First-principles data

r2SCAN+SOC run on (1 1 0) ScZr4Cu surface in No. 123, 6.7 Å thick film finished: density of states within about 0.2 eV of the Fermi level = 1.531 states/eV per atom
TM run on IrB, (100) film, about 8 Å thick, with Rh for the outermost Ir finished: density of states within about 0.2 eV of the Fermi level = 0.550 states/eV per atom
r2SCAN run on (0 0 1) IrCo surface in No. 141, 5.6 Å thick film finished: density of states within about 0.2 eV of the Fermi level = 0.913 states/eV per atom, spin polarisation near the Fermi level = -26.17 %, largest spin moment on one atom = 2.021 μB
r2SCAN+rVV10 run on full-Heusler ScPd2Pb finished: density of states within about 0.2 eV of the Fermi level = 0.455 states/eV per atom, mean Fermi velocity = 5.790 10⁵ m/s
r2SCAN+SOC run on (10-10) La3RhPt2Sn3 surface in No. 189, 6.6 Å thick film finished: density of states within about 0.2 eV of the Fermi level = 0.577 states/eV per atom
r2SCAN run on (1 1 0) Ir2PdGa3 surface in No. 123, 4.1 Å thick film finished: density of states within about 0.2 eV of the Fermi level = 0.813 states/eV per atom
r2SCAN run on CaAg2In in P63/mmc finished: density of states within about 0.2 eV of the Fermi level = 0.403 states/eV per atom
r2SCAN run on (1 0 0) TaRuO4 surface in No. 109, 10.2 Å thick film finished: density of states within about 0.2 eV of the Fermi level = 0.199 states/eV per atom, spin polarisation near the Fermi level = -99.71 %, largest spin moment on one atom = 1.090 μB
HISS run on (10-10) PtNi2Al3 surface in No. 164, 7.2 Å thick film (remark: doubtful) finished: density of states within about 0.2 eV of the Fermi level = 0.302 states/eV per atom
HSE06 run on Ru3Pt2Ni in Cm finished: density of states within about 0.2 eV of the Fermi level = 0.792 states/eV per atom
BEEF-vdW run on (10-10) Fe2Co2PtNi surface in No. 164, 3.5 Å thick film finished: density of states within about 0.2 eV of the Fermi level = 0.798 states/eV per atom, spin polarisation near the Fermi level = -54.74 %, largest spin moment on one atom = 2.968 μB
PBEsol run on IrPdGe in P4/nmm finished: density of states within about 0.2 eV of the Fermi level = 0.695 states/eV per atom